First-principles data

Crystal  Symmetry  Case  Theory  Work function [eV]  measured
RhCu4Zn5  P4/mmm  (110) surface, 8.3 Å film  BEEF-vdW  4.8  -
(101)-oriented tetragonal Ba5Sr4Mg surface  No. 123  film 17.2 angstroms in thickness  BEEF-vdW  2.6  -
(10-10)-oriented hexagonal Cr2N surface  -  film 16.3 angstroms in thickness  HSE06 hybrid DFT  4.3  Cr2N (P-31m): work function 3.45 eV (film, 298 K, ion-plasma coating on steel, glow-discharge cleaned, contact potential difference)
(110)-oriented tetragonal V2NbTa2C5 surface  No. 139  film 8.7 angstroms in thickness  optB88-vdW  3.9  -
(110)-oriented tetragonal Ti3TaRu4 surface  No. 123  film 10.9 angstroms in thickness  GGA-PBEsol  4.6  -
(101)-oriented tetragonal La5Zn4Al surface  No. 123  film 10.9 angstroms in thickness  v2-sregTM  3.2  -
Sc2Sb  -  (101)-oriented slab, ~7 Å thick, outermost Sc replaced by Lu  DFT-LDA  3.4  -
(001)-oriented monoclinic Co2Cu5 surface  No. 12  film 7.6 angstroms in thickness  r2SCAN meta-GGA  4.5  -